{"formula": "wurtzite GeSi", "case": "(11-20) face, 5.9 Å film, hydrogen-capped", "xc": "PBE", "distance between the film's outermost nuclei other than H [Å]": 3.886, "shortest distance between two atoms other than H [Å]": 2.409}
{"formula": "wurtzite CSi", "case": "(10-10) face, 16.0 Å film, hydrogen-capped", "xc": "PBEsol", "distance between the film's outermost nuclei other than H [Å]": 14.16, "shortest distance between two atoms other than H [Å]": 1.872}
{"formula": "GeSn", "sg": "R-3m", "case": "(11-20) face, 4.4 Å film, hydrogen-capped", "xc": "PBE", "distance between the film's outermost nuclei other than H [Å]": 2.283, "shortest distance between two atoms other than H [Å]": 2.473}
{"formula": "diamond cubic Si", "sg": "Fd-3m", "case": "(110) face, 11.6 Å film, hydrogen-capped", "xc": "PBE", "distance between the film's outermost nuclei other than H [Å]": 9.631, "shortest distance between two atoms other than H [Å]": 2.356}
{"formula": "lonsdaleite-type Sn", "case": "(0001) face, 3.9 Å film, hydrogen-capped", "xc": "PBE", "distance between the film's outermost nuclei other than H [Å]": 0.836, "shortest distance between two atoms other than H [Å]": 2.835}
{"formula": "ST12 Ge", "case": "(001) face, 3.6 Å film, hydrogen-capped", "xc": "PBE", "distance between the film's outermost nuclei other than H [Å]": 3.985, "shortest distance between two atoms other than H [Å]": 2.474}
{"formula": "GeSi₃", "sg": "P2/m", "case": "(001) face, 20.1 Å film, hydrogen-capped", "xc": "PBEsol", "distance between the film's outermost nuclei other than H [Å]": 17.79, "shortest distance between two atoms other than H [Å]": 2.333}
{"formula": "SiSn₃", "sg": "P3m1", "case": "(11-20) face, 8.8 Å film, hydrogen-capped", "xc": "PBEsol", "distance between the film's outermost nuclei other than H [Å]": 6.835, "shortest distance between two atoms other than H [Å]": 2.590}
{"formula": "C", "sg": "Ia-3", "case": "(001) face, 4.5 Å film, hydrogen-capped", "xc": "PBEsol", "distance between the film's outermost nuclei other than H [Å]": 2.961, "shortest distance between two atoms other than H [Å]": 1.465}
{"formula": "SnSiGe2", "sg": "R3m", "case": "(11-20) surface, 8.4 Å film, hydrogen-capped", "xc": "PBE", "distance between the film's outermost nuclei other than H [Å]": 6.490, "shortest distance between two atoms other than H [Å]": 2.419}